Relaxed structures from a DFT study of Ga on Nb's site at the 1/2⟨111⟩ edge dislocation in Nb (Im-3m)

They can include metastable forms and reference structures, such as a clean host or a free molecule. Learned potentials proposed many of the starting structures, and made any amorphous part.

The defect in the perfect supercell (GaNb215), relaxed in PBEsol with the first 40 atoms held:
216
Lattice="22.6749 0 0 11.3375 20.8283 4.0084 0 0 8.0168" pbc="T T T"
Nb 14.172 0 0
Nb 15.117 0 2.672
Nb 15.117 9.257 2.672
Nb 9.448 13.886 2.672
Nb 12.282 13.886 2.672
Nb 15.117 13.886 2.672
Nb 17.951 13.886 2.672
Nb 14.172 2.314 4.008
Nb 14.172 6.943 4.008
Nb 14.172 11.571 4.008
Nb 22.675 16.2 4.008
Nb 25.509 16.2 4.008
Nb 28.344 16.2 4.008
Nb 13.227 0 5.345
Nb 13.227 9.257 5.345
Nb 10.393 13.886 5.345
Nb 13.227 13.886 5.345
Nb 16.061 13.886 5.345
Nb 18.896 13.886 5.345
Nb 24.565 18.514 5.345
Nb 27.399 18.514 5.345
Nb 12.282 11.571 6.681
Nb 15.117 11.571 6.681
Nb 20.785 16.2 6.681
Nb 23.62 16.2 6.681
Nb 26.454 16.2 6.681
Nb 29.288 16.2 6.681
Nb 14.172 9.257 8.017
Nb 11.338 13.886 8.017
Nb 14.172 13.886 8.017
Nb 17.006 13.886 8.017
Nb 25.509 18.514 8.017
Nb 13.227 11.571 9.353
Nb 16.061 11.571 9.353
Nb 21.73 16.2 9.353
Nb 24.565 16.2 9.353
Nb 27.399 16.2 9.353
Nb 30.233 16.2 9.353
Nb 23.62 18.514 10.689
Nb 26.454 18.514 10.689
Nb 8.499 0.007 0.001
Nb 11.336 0.002 0.002
Nb 1.885 2.303 1.336
Nb 4.7 2.343 1.328
Nb 7.538 2.325 1.342
Nb 10.388 2.313 1.343
Nb 13.228 2.315 1.338
Nb 16.064 2.315 1.332
Nb 18.897 2.317 1.331
Nb 21.736 2.318 1.328
Nb 7.538 6.929 1.34
Nb 10.387 6.944 1.344
Nb 13.227 6.942 1.338
Nb 23.639 4.629 2.614
Nb 3.775 0.019 2.661
Nb 6.616 0.002 2.676
Nb 9.443 0.005 2.674
Nb 12.278 0.002 2.673
Nb 17.956 0.003 2.669
Nb 20.789 0.004 2.671
Nb 3.774 4.628 2.7
Nb 6.607 4.629 2.678
Nb 9.444 4.628 2.683
Nb 12.281 4.628 2.676
Nb 15.118 4.628 2.671
Nb 17.956 4.63 2.671
Nb 20.807 4.628 2.653
Nb 26.448 9.24 2.663
Nb 6.615 9.254 2.672
Nb 9.443 9.253 2.675
Nb 12.277 9.254 2.673
Nb 17.954 9.256 2.67
Nb 20.788 9.254 2.671
Nb 23.613 9.273 2.685
Nb 20.786 13.886 2.672
Nb 23.619 13.883 2.674
Nb 2.835 2.319 4.01
Nb 5.645 2.329 4.016
Nb 8.494 2.319 4.014
Nb 11.337 2.315 4.012
Nb 17.008 2.316 4.004
Nb 19.85 2.32 4.002
Nb 22.699 2.329 4
Nb 5.644 6.929 4.016
Nb 8.493 6.937 4.015
Nb 11.336 6.941 4.012
Nb 17.006 6.942 4.005
Nb 19.849 6.939 4.003
Nb 22.698 6.928 4.001
Nb 25.508 6.938 4.006
Nb 8.502 11.569 4.007
Nb 11.338 11.57 4.009
Nb 17.006 11.572 4.007
Nb 19.842 11.571 4.008
Nb 22.676 11.568 4.01
Nb 25.507 11.569 4.008
Nb 28.339 11.566 4.006
Nb 11.338 16.201 4.011
Nb 14.171 16.201 4.009
Nb 17.006 16.202 4.008
Nb 19.839 16.204 4.01
Nb 31.18 16.203 4.008
Nb 7.556 0.004 5.345
Nb 10.389 0.002 5.347
Nb 16.067 0.003 5.344
Nb 18.901 0.005 5.341
Nb 21.729 0.004 5.344
Nb 10.388 4.627 5.345
Nb 13.226 4.629 5.345
Nb 16.063 4.629 5.34
Nb 18.899 4.629 5.333
Nb 21.736 4.629 5.339
Nb 24.569 4.63 5.316
Nb 7.555 9.253 5.345
Nb 10.388 9.254 5.347
Nb 16.066 9.255 5.343
Nb 18.901 9.253 5.343
Nb 21.728 9.256 5.341
Nb 27.405 9.275 5.33
Nb 7.558 13.886 5.344
Nb 21.729 13.885 5.347
Nb 24.564 13.886 5.345
Nb 27.398 13.882 5.341
Nb 10.392 18.517 5.344
Nb 13.227 18.517 5.344
Nb 16.06 18.52 5.342
Nb 18.892 18.52 5.343
Nb 21.727 18.517 5.345
Nb 30.232 18.514 5.345
Nb 1.896 0.018 5.353
Nb 4.704 4.629 5.402
Nb 7.536 4.629 5.364
Nb 24.568 9.238 5.355
Nb 3.783 2.308 6.681
Nb 6.607 2.317 6.687
Nb 9.446 2.315 6.685
Nb 12.281 2.314 6.683
Nb 15.117 2.315 6.678
Nb 17.957 2.313 6.672
Nb 20.806 2.328 6.677
Nb 23.642 2.345 6.688
Nb 6.608 6.939 6.688
Nb 9.447 6.941 6.685
Nb 12.28 6.942 6.684
Nb 15.116 6.942 6.679
Nb 17.956 6.944 6.673
Nb 20.806 6.933 6.675
Nb 23.643 6.915 6.689
Nb 26.458 6.954 6.679
Nb 6.614 11.568 6.681
Nb 9.449 11.572 6.68
Nb 17.954 11.569 6.681
Nb 20.789 11.566 6.682
Nb 23.621 11.566 6.683
Nb 26.454 11.569 6.68
Nb 9.449 16.2 6.681
Nb 12.283 16.204 6.684
Nb 15.117 16.2 6.68
Nb 17.952 16.201 6.679
Nb 12.276 20.81 6.695
Nb 0.011 0.019 8.019
Nb 2.834 0.009 8.014
Nb 5.656 0.021 8.016
Nb 17.009 0.001 8.015
Nb 19.847 0.007 8.016
Ga 2.834 4.629 8.017
Nb 5.678 4.624 8.026
Nb 8.526 4.629 8.028
Nb 11.335 4.628 8.02
Nb 14.172 4.628 8.017
Nb 17.009 4.629 8.013
Nb 19.817 4.629 8.006
Nb 22.664 4.634 8.007
Nb 5.658 9.238 8.014
Nb 22.687 9.237 8.017
Nb 25.509 9.248 8.019
Nb 8.496 9.25 8.018
Nb 11.334 9.255 8.019
Nb 17.008 9.255 8.015
Nb 19.845 9.251 8.015
Nb 8.502 13.883 8.017
Nb 19.842 13.882 8.015
Nb 22.675 13.884 8.018
Nb 25.51 13.885 8.016
Nb 28.343 13.884 8.015
Nb 11.342 18.52 8.019
Nb 14.175 18.517 8.017
Nb 17.006 18.518 8.015
Nb 19.839 18.515 8.017
Nb 22.675 18.514 8.018
Nb 28.343 18.515 8.016
Nb 31.179 18.516 8.018
Nb 4.701 6.913 9.344
Nb 18.898 6.942 9.349
Nb 21.736 6.941 9.347
Nb 16.068 20.813 9.34
Nb 16.063 6.943 9.35
Nb 24.56 6.949 9.352
Nb 7.556 11.567 9.351
Nb 10.39 11.569 9.353
Nb 18.896 11.571 9.352
Nb 21.73 11.567 9.35
Nb 24.564 11.57 9.352
Nb 27.398 11.566 9.351
Nb 10.393 16.203 9.354
Nb 13.228 16.2 9.355
Nb 16.062 16.203 9.351
Nb 18.895 16.2 9.353
Nb 26.453 13.886 10.687
Nb 29.288 13.883 10.688
Nb 12.284 18.52 10.691
Nb 15.117 18.516 10.69
Nb 17.951 18.52 10.692
Nb 20.785 18.514 10.69
Nb 29.291 18.517 10.689
Nb 32.125 18.518 10.691
